According to r²SCAN shifted to the HSE06 gap, AgNiSbS3 [P212121] has a real part of the refractive index for E ∥ a at 589 nm of 3.81, a refractive index n along [010] at λ = 589 nm of 4.52 and a nc(589 nm) of 4.69.